skutterudite EuRu4Sb12 by HSEsol => heat of formation -0.46 eV/atom